amorphous In-Ga-Zn oxide (In:Ga:Zn = 2:3:1), O atom (bonded to 1 In, 1 Ga and 2 Zn; 2.80 Å from the defect) at interstitial H (charge -1; as a hydroxyl; nearest metals Ga at 2.4 Å, Zn at 2.6 Å, In at 2.8 Å, Ga at 3.0 Å and Ga at 3.1 Å)
functional: LAK on r²SCAN geometries
remark: such values missed their lab check; a learned potential made the glass; metals trap two of the electrons, and in HSE06 such forms are almost never as stable as charge +1; includes a lasting rearrangement of the glass
quadrupole coupling C_Q of ¹⁷O: 2.43 MHz

B on Si's site near the interface of HfO2 on Si(001), 3.1 Å into the Si from interface 1, the upper (001) face of Si against HfO2
functional: r2SCAN
remark: one site in one model; shallow levels aren't counted
stable charge across the gap of Si: -1 e

monoclinic HfO2 (space group P21/c), Ba on Hf's site, charge -1, spin 1/2, about C1 symmetry, nucleus: Ba with 8 O at 2.38 to 3.27 Å, part of the defect, 4.43 Å from the atom with the most spin
functional: r²SCAN on HSE06 geometries
remark: this charge is never the stable one; the isotropic part lacks core polarization
isotropic ¹³⁷Ba hyperfine coupling a: 95.6 MHz
axial ¹³⁷Ba hyperfine coupling b (A∥ = a + 2b): 30.4 MHz

amorphous In-Ga oxide (In:Ga = 2:1), O atom (neighbours In at 2.07 Å (which has 5 O), In at 2.07 Å (5 O), In at 2.09 Å (6 O)), defect-free, quenched sample 6
functional: r²SCAN ΔSCF
remark: not checked against measurements; a learned potential made the glass
core-level O 1s binding-energy shift (relative to its element's mean in the defect-free film): -0.44 eV

3R-MoS2 (space group R3m), Ir on Mo's site
functional: DD-RSH-CAM
remark: spin-orbit coupling matters here, and is left out; less sure for a partly filled d or f shell
transition level above valence band (+1/0): 0.38 eV
transition level below conduction band (+1/0): 0.94 eV
transition level above valence band (0/-1): 0.79 eV
transition level below conduction band (0/-1): 0.53 eV

Sn on In's site near the interface of amorphous HfO2 on amorphous In3GaZn2O8, 6.3 Å into the amorphous In3GaZn2O8 from interface 2, at a site bonded to 5 O, Fermi level at the VBM of amorphous In3GaZn2O8, against grey Sn and tetragonal In
functional: HSE06
remark: one site in one model; a hybrid's energy for a metal is a doubtful reference; not checked against measurements
formation energy (charge +1): -2.10 eV

adsorbate-free Ru(0001), band of the antisymmetric deformation of CH3 bonded to C (2 modes per cell) at the reacting site before the step Et* → CH2=CH2* + H* (earlier: Et is adsorbed alone), 1.0 nm² cell
functional: PBEsol
remark: not checked against measurements
infrared intensity (per cell, field normal to the surface): 2.6 km/mol

SiO<sub>2</sub>(101) (α-cristobalite, 4.9 single silanols/nm²), band of the C-O stretch of CO bonded to Ru (the higher in wavenumber of 2 such; one mode per cell) at the reacting site before the step O-Ru(C5H5)(CO)2* + H2O → O-Ru(OH)(CO)2* + CpH (earlier: RuCpEt(CO)2 binds at O-H and loses Et as C2H6), 1.6 nm² cell
functional: r²SCAN+rVV10
mean length of the stretching bonds: 1.148 Å
Cartesian force constant between the bond's two atoms (along the bond): 102.3 eV/Å²

non-crystalline In–Ga–Zn oxide with [In]:[Ga]:[Zn] = 1:3:6, O atom (bonded to 2 In and 1 Zn at 1.95 to 2.13 Å), defect-free, quenched sample 7
functional: r²SCAN with semicore states
remark: such values missed their lab check; a learned potential made the glass
quadrupole coupling C_Q of ¹⁷O: 2.50 MHz

splitting of surface-bound MoOI<sub>3</sub> into surface-bound MoI<sub>3</sub> and one oxygen adatom on the molybdenum/silicon-terminated (110) face of tetragonal MoSi<sub>2</sub>
functional: harmonic transition-state theory on optB88-vdW//rev-vdW-DF2
remark: the same calculation in rev-vdW-DF2 missed its lab check on barriers; the barrier may be far too high, as the top wasn't joined to the reactant; no saddle, as the path falls straight to the products
log10 of the forward rate constant in s⁻¹ (200 °C): 4.1
log10 of the forward rate constant in s⁻¹ (300 °C): 5.5
log10 of the forward rate constant in s⁻¹ (400 °C): 6.5
log10 of the backward rate constant in s⁻¹ (300 °C, per site at unit coverages): 7.4

4-atom tin cluster supported on monolayer SnS<sub>2</sub> in the 1T phase, lowest heaped or upright form
functional: r²SCAN+rVV10
shortest Sn-Sn distance within the cluster: 2.91 Å
shortest distance to a surface S atom: 2.71 Å
net Bader charge on the cluster: 1.80 e
net Hirshfeld spin moment on the cluster: 0.0 μB
adhesion energy against the free cluster frozen in this shape (positive if bound): 2.52 eV

amorphous Ga-Zn oxide (Ga:Zn = 2:1), Zn atom (with a share of the trapped electrons; neighbours O at 1.96, 2.00 and 2.05 Å; nearest metal Ga at 2.49 Å; 1.58 Å from the defect) at an O vacancy (charge 0; the missing O was bonded to 2 Ga and 1 Zn; nearest metals Ga at 1.5 Å, Ga at 1.6 Å, Zn at 1.6 Å, Zn at 3.7 Å and Ga at 3.8 Å)
functional: LAK on r²SCAN geometries
remark: such values missed their lab check; a learned potential made the glass
quadrupole coupling C_Q of ⁶⁷Zn: -7.2 MHz
field-gradient asymmetry η: 0.31

pristine Au(111) surface, reaction AlMe3 → AlMe2* + Me* (dissociative adsorption), 1.16 nm² cell
functional: r²SCAN+rVV10
zero-point correction to the activation barrier (from the adsorbed state): -0.01 eV
zero-point correction to the transition-state energy (relative to the separated reactants): 0.05 eV
zero-point correction to the adsorption energy before reaction: 0.05 eV
zero-point correction to the reaction energy (from the separated reactants to the product): 0.04 eV

sinoite (disilicon dinitride oxide), C<sub>N</sub>-P<sub>Si</sub>, charge +1, spin 1/2, about C1 symmetry, nucleus: O with 2 Si at 1.62 to 1.63 Å, 2.82 Å from the atom with the most spin
functional: PBEsol on HSE06 geometries
isotropic ¹⁷O hyperfine coupling a: -3.65 MHz
axial ¹⁷O hyperfine coupling b (A∥ = a + 2b): -4.40 MHz
quadrupole coupling eQVzz/h of ¹⁷O: -4.95 MHz
net spin on the atom (in its Voronoi cell): 0.027 electrons

oxygen vacancy near the interface between amorphous Al<sub>2</sub>O<sub>3</sub> and ZnO(11-20), 1.7 Å into the amorphous Al2O3 from interface 1, at a site bonded to 3 Al
functional: HSE06
remark: one site in one model; shallow levels aren't counted; a nearby site is lower; a lower state of another sort isn't counted; a lower structure may be missing
stable charge across the gap of ZnO: 2 e

N vacancy near the Si<sub>3</sub>N<sub>4</sub>/GaN interface, polar faces of GaN, 6.0 Å into the GaN from interface 2, the N face, (000-1), of GaN against Si3N4
functional: HSE06
remark: one site in one model; this method missed its lab check
transition level above valence band of GaN (+3/+1): 0.32 eV
transition level above valence band of GaN (+1/0): 3.09 eV
transition level above valence band of GaN (0/-1): 3.19 eV

reaction ScCp3(g) + 3 AlH3(N(CH3)3)(g) → Al3Sc(s) + 3 CpH(g) + 3 N(CH3)3(g) + 3 H2(g)
functional: CCSD(T) with measured sublimation enthalpies and rev-vdW-DF2's formation energy of the solid
reaction enthalpy at 298 K: 2.10 eV

m-zirconia, Ga<sub>Zr</sub>-Ta<sub>Zr</sub>, charge -1, spin 1/2, about C1 symmetry, nucleus: O with 3 Zr at 2.14 to 2.25 Å and 1 Ta at 2.22 Å, 2.22 Å from the atom with the most spin
functional: r²SCAN on HSE06 geometries
remark: in a test radical the isotropic part was over 25% off the all-electron value
isotropic ¹⁷O hyperfine coupling a: 0.19 MHz
axial ¹⁷O hyperfine coupling b (A∥ = a + 2b): -2.03 MHz

gas-phase reaction Hf(CH3O)(MeCp)2(CH3) + SiH(NH2)3 → HfH(MeCp)2(CH3) + Si(NH2)3(OCH3), second reactant: a molecular model of a hydride on nitride; surface modeled: silicon nitride
functional: ωB97M-V//ωB97X-D3(BJ)
remark: not checked against measurements
reaction enthalpy at 298 K: 28.0 kJ/mol
Gibbs energy of reaction at 100 °C and 1 bar: 23.0 kJ/mol
Gibbs energy of reaction at 200 °C and 1 bar: 21.7 kJ/mol
Gibbs energy of reaction at 300 °C and 1 bar: 20.4 kJ/mol
Gibbs energy of reaction at 400 °C and 1 bar: 19.0 kJ/mol

low-density non-crystalline InGaZnO<sub>4</sub> (mass density 4.75 g/cm³), Ga atom (bonded to 4 O; 2.46 Å from the defect) at two interstitial H from a split H2 (charge 0; as one H on metal and a hydroxyl; the metals nearest to either H are Zn at 1.6 Å, Ga at 2.5 Å, Zn at 2.5 Å, Ga at 3.2 Å and In at 3.7 Å)
functional: r2SCAN
remark: not checked against measurements; a learned potential made the glass; with the core hole its sign may differ
initial-state Ga 1s binding-energy shift (relative to its element's mean in the defect-free film): 0.15 eV
initial-state Ga 1s binding-energy shift (relative to the same atom without the defect): 0.19 eV

In-Zn-O in the amorphous phase (In:Zn at. ratio 2:1), O atom (bonded to 2 In and 2 Zn; 3.59 Å from the defect) at an O vacancy (charge +2; the missing O was bonded to 2 In and 1 Zn; nearest metals In at 2.1 Å, Zn at 2.4 Å, In at 3.0 Å, Zn at 3.0 Å and In at 3.2 Å)
functional: LAK on r²SCAN geometries
remark: such values missed their lab check; a learned potential made the glass; includes a lasting rearrangement of the glass
quadrupole coupling C_Q of ¹⁷O: 1.92 MHz

anatase TiO<sub>2</sub> co-doped with 1 Lu on Ti and 1 F on O sites per 16 formula units, lowest arrangement found, stress-free
functional: r²SCAN+rVV10
remark: this method missed its lab check; the rutile cell can't hold a distortion that may lower it; these methods wrongly put other TiO2 phases below rutile
energy relative to the rutile phase: 4.4 meV per formula unit

Si<sub>2</sub>CN<sub>4</sub> (silicon carbodiimide nitride) (space group No. 41), Ta<sub>i</sub> center, with chemical potentials relative to the elements of -3.38 eV for Ta
functional: r²SCAN with HSE06 band edges
remark: a lower state may be missing; the host itself is unstable; the chemical potentials are unsure; an unsure finite-size correction; not checked against measurements
formation energy with Fermi level at valence band top (charge +4): 1.19 eV
formation energy with Fermi level at valence band top (charge +3): 1.22 eV
formation energy with Fermi level at valence band top (charge +2): 1.73 eV
formation energy with Fermi level at valence band top (charge -3): 18.99 eV
formation energy with Fermi level at valence band top (charge -4): 25.10 eV

ZnS (zinc sulfide) (space group No. 216), Ag_i at the Zn-terminated core of the 30° Shockley partial, Burgers vector 1/6⟨112⟩, line along ⟨110⟩, glide plane (111), core structure: glide set, unreconstructed, one defect per 15.2 Å of line
functional: HSE06 on r²SCAN geometries
remark: not checked against measurements; includes the potential of a charged line, which depends on the cell
transition level above the bulk valence band (+1/-1, at the core): 1.82 eV